Computed values

* NaCl-type BaPo: DFT-r2SCAN lattice thermal conductivity along a at 300 K by the Boltzmann equation in r2SCAN 5.60 W/(m K), lattice thermal conductivity along b at 300 K by the Boltzmann equation in r2SCAN 5.60 W/(m K), lattice thermal conductivity along c at 300 K by the Boltzmann equation in r2SCAN 5.60 W/(m K), free path beyond which half of the heat is carried at 300 K by the Boltzmann equation in r2SCAN 31.3 nm, mean lattice thermal conductivity with one isotope of each element at 300 K by the Boltzmann equation in r2SCAN 5.61 W/(m K), share of the heat-carrying phonons' scattering that is by four-phonon collisions at 300 K by the Boltzmann equation in r2SCAN 18.7 %
* tetradymite-type Sb2Te2Se [R-3m]: r2SCAN+rVV10 lattice thermal conductivity along a at 300 K by the Boltzmann equation in r2SCAN 2.54 W/(m K), lattice thermal conductivity along b at 300 K by the Boltzmann equation in r2SCAN 2.54 W/(m K), lattice thermal conductivity along c at 300 K by the Boltzmann equation in r2SCAN 0.68 W/(m K), free path beyond which half of the heat is carried at 300 K by the Boltzmann equation in r2SCAN 21.2 nm, mean lattice thermal conductivity with one isotope of each element at 300 K by the Boltzmann equation in r2SCAN 1.93 W/(m K), share of the heat-carrying phonons' scattering that is by four-phonon collisions at 300 K by the Boltzmann equation in r2SCAN 9.6 %